Calculated properties

Q: What does r2SCAN on HSE06 geometries give for interstitial Hf in diamond cubic Si (Fd-3m) (charge +1, spin 3/2, about Td symmetry, nucleus: Si with 4 Si at 2.34 to 2.36 Å, 4.54 Å from the atom with the most spin, mean of 12 alike)?
A: The spin density integrated over the atom's Voronoi cell is 0.013 electrons.

Task: estimate the r2SCAN+rVV10//rev-vdW-DF2 result for the reaction Ni(tmeda)* → Ni* + tmeda* on Ni-terminated δ-Ni2Si(100) (axes b < a < c) (tmeda: tetramethylethylenediamine) (remark: this method puts whole depositions too far uphill).
Answer: reaction energy relative to isolated adsorbed species, without coadsorbate interactions 0.10 eV

Q: What does harmonic transition-state theory on optB88-vdW//rev-vdW-DF2 give for the surface reaction AlH(CH$_3$)Cl_ads → AlHCl_ads + CH$_3$_ads at the Al/Rh-terminated (110) surface of RhAl (remark: the same calculation in rev-vdW-DF2 missed its lab check on barriers)?
A: The log10 of the forward rate coefficient in s⁻¹ at 200 °C is 5.3, the log10 of the forward rate coefficient in s⁻¹ at 300 °C is 6.5, the log10 of the forward rate coefficient in s⁻¹ at 400 °C is 7.4 and the log10 of the reactive sticking coefficient at 300 °C is 0.0.

Q: What does r2SCAN+rVV10 give for one Ne atom in bond-switching model of amorphous SiO$_2$ at normal density (single-cell bottleneck in a ring containing 7 silicon and 7 oxygen atoms, center-to-nearest-atom distance 2.39 Å in the pristine glass, closest approach 2.49 Å between Ne and O) (remark: the glass is a bond-switching model; the top is approximate, as no saddle converged)?
A: The hop distance over the barrier is 4.4 Å, the maximum host-atom displacement between the endpoints of the migration step is 0.2 Å, the single-hop migration barrier from the shallower site (coarser settings) is 0.14 eV and the diffusion barrier of that individual hop from its more stable site, with coarser settings is 0.15 eV.

Task: estimate the B2GP-PLYP-D3(BJ)//ωB97X-D3(BJ) result for the gas-phase DEA reaction CrOCl$_4$ + e⁻ → CrCl$_4$⁻ + O (remark: not checked against measurements).
Answer: thermodynamic threshold (T = 0 K) -1.38 eV

Q: What does r2SCAN+rVV10 give for the reaction Si-O + HCl → Si-Cl + H-O of one molecule with one Si-O bond in PSG with a 1:8 P:Si atomic ratio (modeled as Si$_{32}$P$_4$O$_{74}$) (at a typical Si–O–Si linkage of 141°, breaking bond 1.62 Å, target Si bonded to 4 O, leaving O to 2 Si) (remark: this method missed its lab check on reaction energies; the glass is a bond-switching model; other bonds change too)?
A: The Δ$_r$E relative to the infinitely separated molecule and glass, negative if exoergic is 1.01 eV.

Q: What does hybrid DFT (HSE06) give for interstitial H near the interface of nitrided SiO2 on 4H-SiC(11-20) (d = 1.5 Å from interface 2 into a-SiO$_2$, bonding: 1 N (q = +1), 1 Si (q = -1)) (remark: one site in one model; the defect moves or rebonds away from this site; this method missed its lab check)?
A: The isotropic 29Si hyperfine parameter at the most spin-polarized atom in charge state 0 is -729.1 MHz.

Q: What does RPBE ΔSCF on r2SCAN+rVV10 geometries give for a surface Ru atom (bonded to 9 Ru, and to N and Ti of the adsorbate; 0.2 Å above the adsorbate-free surface's top heavy atom) beside intact adsorbed Ti(NMe2)4 on pristine Ru(0001) (surface coverage 0.99 nm⁻²) (remark: its lab check passed, but had no case like this)?
A: The Ru 3d5/2 core-level binding energy (CLBE, Fermi-level reference, aligned to one measured peak) is 279.81 eV and the Ru 3d5/2 binding energy shift relative to the substrate peak is -0.18 eV.

Task: estimate the hybrid DFT (HSE06) result for V_N near the interfaces of Si$_3$N$_4$ on polar-terminated Al$_{0.25}$Ga$_{0.75}$N (1.8 Å deep in a-Si$_3$N$_4$ on N-face Al$_{0.25}$Ga$_{0.75}$N (000$\bar{1}$), interface 2, 3 Si neighbours) (remark: one site in one model; this method missed its lab check).
Answer: spacing of the (q/q−1) and (q+1/q) charge transition levels, U_eff = ε(q/q−1) − ε(q+1/q), at q = +2 0.68 eV

Task: estimate the ωB97M-V/SMD//B3LYP-D4 with no outer waters result for [Cu(C$_6$H$_6$NO$_6$)(H$_2$O)]2- (solvent: water) (roughly tetrahedral, singlet, ligand bound by 1 amine N and 2 carboxyl O; ligand, in any protonation state: nitrilotriacetate).
Answer: E$_{HOMO}$ -7.629 eV, E(LUMO) (may correspond to a diffuse state) 0.815 eV, Gibbs energy of solvation in a continuum solvent -751.5 kJ/mol and dipole moment about the center of mass 3.56 D

Q: What does detailed balance with unit sticking on optB88-vdW//rev-vdW-DF2 give for HCl surface species on a NbSi$_2$(10$\bar{1}$2) slab with silicon termination (remark: the same calculation in rev-vdW-DF2 missed its lab check on binding energies)?
A: The log10 of the desorption rate constant in s⁻¹ at 200 °C is 11.4, the log10 of the desorption rate constant in s⁻¹ at 300 °C is 11.8 and the log10 of the desorption rate constant in s⁻¹ at 400 °C is 12.0.

Task: estimate the ωB97M-V/C-PCM//B3LYP-D4 result for the aqueous oxidation of the Si-H bond of SiH2(GeH3)-H (a cluster model of SiGe) by H2O2 (3 further explicit waters, etchant at 1 mol/L, multistep oxidation) (remark: this method missed its lab check).
Answer: Gibbs free energy of the reactant complex relative to the separated reactants at 25 °C 36.6 kJ/mol, Gibbs free energy of the intermediate (adduct) relative to the separated reactants at 25 °C 111.9 kJ/mol, Gibbs energy at 25 °C of the 2nd TS (forming bond H–O, breaking bonds Si–H and O–O) minus that of the separated reactants 139.3 kJ/mol and relative Gibbs energy of the post-reaction complex (25 °C, separated reactants as zero) -390.1 kJ/mol

Task: estimate the PBE0-D3(BJ)//ωB97X-D3(BJ) result for the Co(CO)$_4$ + Co(CO)$_4$ dissociation channel of the isolated Co$_2$(CO)$_8$ molecule (remark: not checked against measurements; the double hybrid and the other functionals disagree).
Answer: energy required to break the bond at T = 0 K 0.85 eV

Task: estimate the BEEF-vdW on rev-vdW-DF2 geometries result for an ordered monolayer of the thiol C12H26S (R-SH → RS* + ½ H2, R = dodecyl) on bare Ir(111) (5.24 molecules per nm², 1 per cell) (remark: this kind of calculation missed its lab check; such changes were mostly too negative).
Answer: ΔΦ -2.19 eV

Q: What does LC-ωPBE-D3(BJ)/SMD//B3LYP-D4 with no outer waters and a literature proton hydration energy give for the aqueous half-reaction [Cu(C7H5O2)(H2O)5]⁺ + e⁻ ⇌ [Cu(C7H5O2)(H2O)2] + 3 H2O (ligand, in any protonation state: benzoate) (remark: the same calculation in ωB97M-V/SMD missed its lab check; the method's mean absolute error on like measurements is 0.44 V)?
A: The standard electrode potential relative to the standard hydrogen electrode (SHE) is 0.66 V.

Q: What does r2SCAN+rVV10 give for t-ZrO$_2$ (space group P42/nmc) co-doped with 6.25% Gd and 6.25% Sc on cation sites plus 3.12% compensating V_O per O site (unstressed, disorder represented by a single Zr$_{28}$Gd$_2$Sc$_2$O$_{62}$ quasirandom cell)?
A: The density is 6.092 g/cm3 and the effective frequency of the polar phonons is 248 cm-1.